{"formula": "hexagonal La₂O₃", "sg": "P3̄m1", "case": "point defect Cu_La, charge -1, spin 1/2, about Cs symmetry, nucleus: La with 7 O at 2.35 to 2.77 Å, 3.31 Å from the atom with the most spin, mean of 2 alike", "xc": "DD-PBE0 on HSE06 geometries", "remark": "hardly checked against measurements for such a metal; the isotropic part lacks core polarization", "isotropic ¹³⁹La hyperfine coupling a [MHz]": -4.89, "axial ¹³⁹La hyperfine coupling b (A∥ = a + 2b) [MHz]": 0.81}
{"formula": "F_i near the a-HfO₂/a-InGaZn₄O₇ interface", "case": "distance to interface 1 = 4.6 Å, in a-HfO₂, CN(Hf) = 2 at q = +1, CN(Hf) = 3 at q = -1", "xc": "HSE06 hybrid DFT", "remark": "one site in one model; a metastable level; includes a wider rearrangement of the stack; this method missed its lab check; includes rebonding", "vertical level above valence band of amorphous InGaZn4O7 (charge 0 to -1) [eV]": 2.99, "relaxation energy after the vertical transition (charge 0 to -1) [eV]": 1.74, "mass-weighted displacement ΔQ between the charge states (0/-1) [amu^½ Å]": 10.9}
{"formula": "amorphous In-Ga-O with In:Ga = 1:2", "case": "Ga atom (bonded to 5 O; 3.34 Å from the defect) at an O vacancy holding one H (charge -1; as H on metal; the missing O was bonded to 1 In and 3 Ga; nearest metals Ga at 1.7 Å, Ga at 1.9 Å, Ga at 2.2 Å, In at 2.5 Å and Ga at 3.4 Å)", "xc": "LAK on r2SCAN geometries", "remark": "such values missed their lab check; a learned potential made the glass; it may ionize in a larger cell; metals trap two of the electrons, and in HSE06 such forms are almost never as stable as charge +1", "quadrupole coupling C_Q of ⁷¹Ga [MHz]": 14.6}
{"formula": "inward fluorine diffusion at WSi₂(112) (tetragonal phase, Si-terminated)", "case": "adsorbed fluorine at 4.8 atoms per nm² (4 per cell), only the most loosely bound atom below the surface, moving from its most favorable site at most 2.15 Å deep to the most favorable one between 2.15 and 4.3 Å deep", "xc": "r2SCAN+rVV10 + harmonic transition-state theory on rescaled rev-vdW-DF2 geometries and vibrations", "remark": "not checked against measurements; a host atom moved far off its site", "log10 of the rate constant in s⁻¹ (200 °C)": -20.3, "log10 of the rate constant in s⁻¹ (300 °C)": -14.5, "log10 of the rate constant in s⁻¹ (400 °C)": -10.4}
{"formula": "initially bare HfN(100), after adsorbing 29.4 F per nm²", "case": "reaction HF(g) → F(surface) + 1/2 H2(g), 0.81 nm² cell", "xc": "RPBE//r2SCAN+rVV10", "remark": "not checked against measurements; a rebuilt layer, which a real surface needn't reach; the slab may be too thin", "mean reaction energy (from zero up to this coverage) [eV]": -1.12}
{"formula": "elementary step Al(CH₃)₃* → Al(CH₃)₂* + CH₃* on Mo(110) at an Cl precoverage of 5.3 nm⁻²", "case": "periodic surface cell of 1.12 square nanometres", "xc": "RPBE//rev-vdW-DF2", "remark": "an adsorbed state may be short-lived; the layer rearranges into a higher form than its reference, and a lower one may exist; the reactant is unbound in this method, so this means little", "activation barrier from the adsorbed reactant [eV]": 0.02}
{"formula": "the aqueous cleavage of the Ge-O bond of Ge(OH)3-OSiH3 (a cluster model of SiGe's oxide) by HF2⁻", "case": "4 further explicit waters, etchant at 1 mol/L, associative path", "xc": "r2SCAN-D4/SMD//B3LYP-D4", "remark": "this method missed its lab check; the change with temperature is unreliable", "log10 of the Eyring rate per bond in s⁻¹ (80 °C, 1 mol/L of etchant)": 6.7}
{"formula": "slab of GaN with SiO₂-covered polar faces", "case": "O atom (bonded to 1 Si at 1.59 Å and 1 Ga at 1.79 Å with an angle of 129°; 3.7 Å from the defect's centre; 0.9 Å into the amorphous SiO2 from the interface at the Ga face (0001) of GaN) at an N vacancy with added F (charge 0; 0.2 Å into the GaN from the interface at the Ga face (0001) of GaN) in a stack", "xc": "HSE06 hybrid DFT", "remark": "one small model of the interface", "intrinsic-atomic-orbital (IAO) charge of O (ground state) [e]": -0.87}
{"formula": "pristine TiN(100)", "case": "O atom (in CO; bonded to C) of the adsorbed product of the step CoCp(CO)2 → Co(C5H5)(CO)* + CO*, adsorbed at a surface density of 0.86 × 10¹⁴ per cm²", "xc": "r2SCAN+rVV10", "remark": "the product may have lower forms", "bond length O-C [Å]": 1.14, "height above the adsorbate-free surface's top heavy atom [Å]": 3.2}
{"formula": "Al₃Sc", "sg": "Pm3̄m", "case": "Hf randomly substituted for Sc, 12.0 defects per 100 lattice sites, i.e. 48% of the Sc sublattice", "xc": "DFT (PBEsol)", "root-mean-square displacement of the atoms from their lattice sites [Å]": 0.01, "largest principal strain against the perfect crystal at equal volume (in any cell, uncertain by up to 2 points) [%]": 0.2}
{"formula": "amorphous In-Ga-Zn oxide (In:Ga:Zn = 3:1:1)", "case": "O atom (bonded to 3 In and 1 Zn; 3.00 Å from the defect) at an O vacancy holding one H (charge -1; as H on metal; the missing O was bonded to 2 In and 1 Ga; nearest metals In at 2.0 Å, Ga at 2.2 Å, In at 2.3 Å, In at 3.4 Å and Ga at 3.6 Å)", "xc": "LAK on r2SCAN geometries", "remark": "such values missed their lab check; a learned potential made the glass; metals trap two of the electrons, and in HSE06 such forms are almost never as stable as charge +1; the sign means little, as η is near 1", "quadrupole coupling C_Q of ¹⁷O [MHz]": -3.56}
{"formula": "ZrN", "sg": "Fm3̄m", "case": "[100] compression with full transverse and shear relaxation", "xc": "DFT (PBEsol)", "remark": "not checked against measurements; in r2SCAN an instability sets in before the peak", "ideal compressive strength (first peak of the true stress) [GPa]": 358.2, "engineering compressive strain at the peak stress [%]": 24}
{"formula": "GaN, layered hexagonal, buckling suppressed by constraint, cation-site dopants Zn (8.33%) and Si (8.33%)", "case": "-2% biaxial strain relative to the wurtzite phase's (0001) plane, one Ga₄₀Zn₄Si₄N₄₈ SQS cell", "xc": "r2SCAN+rVV10", "mean Bader charge of Ga [e]": 1.68, "mean Bader charge of Zn [e]": 1.08, "mean Bader charge of Si [e]": 3.16, "mean Bader charge of N [e]": -1.75}
{"formula": "(1̄11) facet of monoclinic HfO₂ hydroxylated to 2.3 terminal and 2.3 bridging OH sites per nm²", "case": "band of the O-H stretch of hydrogen-bonded OH bonded to two Hf (the higher in wavenumber of 2 such; one mode per cell) at the reacting site after the step O-H* + MoOCl4 → O-MoOCl3* + HCl, slab model with a cell area of 1.3 nm²", "xc": "r2SCAN+rVV10", "remark": "such values missed their lab check in r2SCAN+rVV10; other bonds also changed, which the equation doesn't show; the product may have lower forms", "harmonic wavenumber [cm-1]": 3447, "harmonic wavenumber with D in place of H [cm-1]": 2511}
{"formula": "alpha-Al2O3", "sg": "R-3c", "case": "Ni on Al's site, net spin 0 μB at charge +1 and 1 μB at charge 0", "xc": "DD-r2SCAN", "transition level above valence band (+1/0) [eV]": 1.90, "transition level below conduction band (+1/0) [eV]": 8.25}
{"formula": "W₂C", "sg": "P3̄1m", "case": "point defect Fᵢ, 1 bar F₂ atmosphere, in the absence of compound formation", "xc": "PBEsol on rescaled r2SCAN geometries", "remark": "not checked against measurements", "log10 of the solubility in F atoms per host atom (100 °C)": -10.3, "log10 of the solubility in F atoms per host atom (400 °C)": -7.6, "log10 of the solubility in F atoms per host atom (800 °C)": -6.3}
{"formula": "reaction CH4* → CH3* + H* on Si-terminated PtSi(011) (axes b < a < c) precovered with 3.8 CH3 per nm²", "case": "periodic surface cell of 1.58 square nanometres", "xc": "harmonic transition-state theory on rev-vdW-DF2", "remark": "this method missed its lab check on clean surfaces' barriers", "log10 of the forward rate constant in s⁻¹ (200 °C)": -3.4, "log10 of the forward rate constant in s⁻¹ (300 °C)": -1.1, "log10 of the forward rate constant in s⁻¹ (400 °C)": 0.6, "log10 of the backward rate constant in s⁻¹ (300 °C, per site at unit coverages)": -7.1, "log10 of the reaction probability per collision from the gas (300 °C, if the layer doesn't block it)": -12.3}
{"formula": "interstitial O in amorphous In-Ga-Zn oxide (In:Ga:Zn = 2:1:1)", "case": "at a site where it rests at charge 0 as a peroxide ion, with O bonded to Ga at 2.01 Å, In at 2.18 Å, and O bonded to In at 2.20 Å, In at 2.21 Å, In at 2.60 Å", "xc": "HSE06 hybrid DFT", "remark": "a learned potential made the glass; not checked against measurements, and a related check on crystals missed; the RPA puts such levels lower in energy; one site in one model; includes a lasting rearrangement of the glass", "transition level below conduction band (0/-2) [eV]": 0.83}
{"formula": "reaction Co(tmeda)Cl2* → Co(tmeda)Cl* + Cl* on Co/Si-terminated CoSi(100) precovered with 2.6 N(CH3)2 per nm²", "case": "1.56 nm² cell, tmeda: tetramethylethylenediamine", "xc": "rev-vdW-DF2", "remark": "this method missed its lab check on clean surfaces' barriers; an adsorbed state may be short-lived; no saddle was found on the path", "energy of the proposed path's top above the adsorbed reactant [eV]": 0.21}
{"formula": "zinc-blende AlP", "case": "point defect Ptᵢ, atoms exchanged with reservoirs of the pure elements", "xc": "HSE06 hybrid DFT", "remark": "a lower state may be missing; a hybrid suits this metal reservoir poorly; not checked against measurements", "formation energy with Fermi level in mid gap [eV]": 1.08, "most stable charge with Fermi level in mid gap [e]": 0.00, "formation energy with Fermi level at valence band top (charge +2) [eV]": 0.47, "formation energy with Fermi level at valence band top (charge +1) [eV]": 0.58, "formation energy with Fermi level at valence band top (charge 0) [eV]": 1.08}
{"formula": "alpha-quartz GeO2", "sg": "P3121", "case": "F on O's site next to Y on Ge's site, charge -1, spin 1/2, about C1 symmetry, nucleus: Y with 3 O at 2.06 to 2.09 Å and 1 F at 2.16 Å, part of the defect, 3.11 Å from the atom with the most spin", "xc": "r2SCAN on HSE06 geometries", "remark": "this charge is never the stable one; the isotropic part lacks core polarization", "isotropic ⁸⁹Y hyperfine coupling a [MHz]": -21.5, "axial ⁸⁹Y hyperfine coupling b (A∥ = a + 2b) [MHz]": -3.03}
{"formula": "unsupported (101) nanosheet comprising 8 cationic layers of orthorhombic Pca21-Hf₀.₅Zr₀.₅O₂", "case": "polar axis c, Hf and Zr in alternate planes, with 1 × (O replaced by N on the positive face and H⁺ added on the negative face) per 37 Å² cell", "xc": "HSE06 on r2SCAN+rVV10 geometries", "remark": "not checked against measurements; sensitive to the arrangement of H; the k-mesh can miss a band edge", "electron affinity (from the bulk band edge, polarization's positive face) [eV]": 1.88}
{"formula": "the reaction SiH3N(CH3)2* → N(CH3)2* + SiH3* on Ru/Si-terminated CsCl-type RuSi(110) precovered with 6.2 CO per nm²", "case": "0.97 nm² cell", "xc": "harmonic transition-state theory on optB88-vdW//rev-vdW-DF2", "remark": "the same calculation in rev-vdW-DF2 missed its lab check on clean surfaces' barriers; the surface itself rearranges; no saddle was found on the path; may be too fast, as any rise to the separated fragments isn't counted", "log10 of the reaction probability per collision from the gas (300 °C, if the layer doesn't block it)": -0.1}
{"formula": "polar orthorhombic (Pca21) HfO₂ with Gd on 12.5% of the cation sites and compensating vacancies on 3.12% of the O sites", "case": "biaxially strained (-2%) (111) film, single Hf₂₈Gd₄O₆₂ SQS, coherent polarization reversal by exchange of the polar and nonpolar spacer layers", "xc": "DFT-LDA", "remark": "the same calculation in r2SCAN+rVV10 missed its lab check; includes an atom's hop to another site; real films switch at far lower fields", "intrinsic coercive field from the path's steepest slope (forward) [MV/cm]": 17.5, "intrinsic coercive field from the path's steepest slope (backward) [MV/cm]": 3.2}
{"formula": "INT2 of the aqueous Ge–Si bond cleavage in the GeH₂(OH)–SiH₃ cluster (SiGe model) by OH⁻ with N(CH₃)₄⁺", "case": "3 further explicit waters, etchant at 1 mol/L, its parts already together, associative path; at this point: with the bond broken and a new group on the center", "xc": "B3LYP-D4/C-PCM", "Ge-Si distance (bond to the leaving group) [Å]": 4.185}
{"formula": "the reaction HI* → H* + I* on Co/Si-terminated CoSi2(110)", "xc": "harmonic transition-state theory on rev-vdW-DF2", "remark": "this method missed its lab check on barriers", "log10 of the forward rate constant in s⁻¹ (200 °C)": 12.0, "log10 of the forward rate constant in s⁻¹ (300 °C)": 12.1, "log10 of the forward rate constant in s⁻¹ (400 °C)": 12.2, "log10 of the backward rate constant in s⁻¹ (300 °C, per site at unit coverages)": 2.3, "log10 of the reaction probability per collision from the gas (300 °C)": 0.0}
{"formula": "Ti on Hf's site in a stack of monoclinic HfO2(010) between Mo(110) electrodes with 5.6 more O per nm²", "case": "10.5 Å from the electrode's outer plane at interface 2, in the monoclinic HfO2, at a site bonded to 7 O, 9.4×10¹³ per cm²", "xc": "LAK", "remark": "one site in one model; not checked against measurements", "formation energy at the electrode's Fermi level (against hcp Ti and hcp Hf) [eV]": 1.62}
{"formula": "polar orthorhombic Hf₀.₅Zr₀.₅O₂ (space group Pca2_1) with 3.12% of the cations replaced by Al and 3.12% by P", "case": "fully relaxed, single Hf₁₅Zr₁₅AlPO₆₄ SQS", "xc": "r2SCAN+rVV10", "remark": "not checked against measurements", "mean optical permittivity": 4.75}
{"formula": "the gas-phase ion-pair formation e⁻ + Cr(CO)4(CNMe) → Cr(CO)4⁺ + CNMe⁻ (as loosely held pieces) + e⁻", "case": "CNMe: methyl isocyanide", "xc": "PBE0-D3(BJ)//ωB97X-D3(BJ)", "remark": "not checked against measurements; a ground state's spin is unsure", "thermochemical threshold energy at 0 K [eV]": 9.17}
{"formula": "(101)-oriented α-cristobalite SiO₂ with a single-silanol surface concentration of 4.9 × 10¹⁴ cm⁻²", "case": "Sb atom (in C5H14OSbSeSi; bonded to O and Se, and to O of the surface) of the adsorbed product of the step O-Sb(OEt)2* + Se(SiMe3)2 → O-Sb(OEt)(Se(SiMe3))* + SiMe3(OEt) (earlier: Sb(OEt)3 binds at O-H and loses OEt as EtOH), adsorbed at a surface density of 0.61 × 10¹⁴ per cm²", "xc": "HSE06 ΔSCF on r2SCAN+rVV10 geometries", "remark": "its lab check passed, but had no case like this; its calibration, in a metal, may not carry over; the product may have lower forms; less sure, as electrons probably drifted into a level that the hole pulls down", "core-level Sb 3d5/2 binding energy (from the vacuum level of the adsorbate-free surface, calibrated to one measured line) [eV]": 535.99}
{"formula": "bimolecular gas-phase exchange PtF₆ + Ga(CH₃)₃ → Pt(CH₃)F₅ + Ga(CH₃)₂F", "xc": "ωB97M-V//ωB97X-D3(BJ)", "remark": "not checked against measurements; a species has a lower, rearranged form; strong spin-orbit coupling is left out; a species is a high-lying triplet, not what would really form", "reaction enthalpy at 298 K [kJ/mol]": -244.2, "Gibbs energy of reaction at 100 °C and 1 bar [kJ/mol]": -261.0, "Gibbs energy of reaction at 200 °C and 1 bar [kJ/mol]": -265.4, "Gibbs energy of reaction at 300 °C and 1 bar [kJ/mol]": -269.7, "Gibbs energy of reaction at 400 °C and 1 bar [kJ/mol]": -274.0}
{"formula": "clean MgO(100)", "case": "ordered monolayer of the sulfonic acid C6H6O3S (R-SO3H → RSO3* + H*, R = phenyl, H* on a surface anion), surface density 3.25 molecules per nm², 2 in each cell", "xc": "BEEF-vdW on rev-vdW-DF2 geometries", "remark": "this kind of calculation missed its lab check; such changes were mostly too negative", "change in work function on coating (the step in the vacuum level, with no band bending) [eV]": -0.42}